1. Au1 La1 O1 Te1 (Cmme): DFT-r2SCAN ΔH_f -2.04 eV per atom
2. Br2 Cl3 Pu1 (Cm): DFT-HSE06 theoretical E_g^dir 1.42 eV